Simulation summary

| Formula | Space group | Functional | Remark | Formation energy per atom [eV atom⁻¹] |
|---|---|---|---|---|
| SnPb5S3TeSe2 | Cm | DFT-r2SCAN | - | -0.6 |
| intermetallic Zr₂HfCu₃ | P4/mmm | optPBE-vdW | doubtful: it includes the strain energy of another functional's geometry | -0.1 |
| TaNb₃Pd₂Si₄ (tantalum niobium palladium silicide) | Cm | DFT-HSE06 | - | -0.8 |
| intermetallic Ru₂Ir₃Ag₃ | Pmm2 | DFT-HSE06 | doubtful: it includes the strain energy of another functional's geometry | 0.5 |
| intermetallic VCrPt₆ | P4/mmm | WC | doubtful: it includes the strain energy of another functional's geometry | -0.4 |
| intermetallic Ta₈Zn | I4/mmm | PET-OMAD-S (machine-learned potential) | - | 0.0 |
| RbMgCrF₆ (rubidium magnesium chromium fluoride) | P312 | DFT-PBEsol | - | -3.0 |
| intermetallic HfZr₃Ti₃Ga | P3m1 | DFT-r2SCAN | - | -0.1 |
| Fe₂PbSi (iron lead silicide) | P4/mmm | RPA@PBEsol | doubtful: it includes the strain energy of another functional's geometry | 0.2 |
| SrGe₂Te₃ | P3̄m1 | DFT-HSE06 | - | -0.6 |
| PdNbSe | P213 | rSCAN | doubtful: it includes the strain energy of another functional's geometry | -0.2 |
| ZrTiFe2Ir2Si2 | P-4m2 | DFT-PBEsol | - | -0.7 |
| In2GaBP4 | I-42m | DFT-PBEsol | - | -0.2 |
| cubic BaNbO₃ | - | MS-B86bl | - | -2.7 |
| U2Pt2Sn | P4/mbm | DFT-HSE06 | doubtful: it includes the strain energy of another functional's geometry | -1.1 |
| intermetallic Cu₃Bi | I4/mmm | DFT-PBEsol | - | 0.2 |
| Ca₂SnMg₂Se₅ (calcium tin magnesium selenide) | I4mm | r2SCAN-L | doubtful: it includes the strain energy of another functional's geometry | -1.5 |
| SrRhAs (strontium rhodium arsenide) | P2₁3 | rev-vdW-DF2 | doubtful: it includes the strain energy of another functional's geometry | -0.9 |
| NbSn2 | Fddd | AM05 | doubtful: it includes the strain energy of another functional's geometry | -0.2 |
| CuGeF₆ | P3 | SevenNet-0 (machine-learned potential) | - | -2.0 |
| SrMg₃SnN₄ (strontium magnesium tin nitride) | Cm | WC | - | -0.9 |
| Sc₄Bi₃Te (scandium bismuth telluride) | Cmmm | AM05 | doubtful: it includes the strain energy of another functional's geometry | -0.8 |
| double perovskite LiLa₂OsO₆ | - | SevenNet-0 (machine-learned potential) | - | -2.5 |
| La2Pt5Si2 | P4/mmm | vdW-DF3-opt2 | - | -1.0 |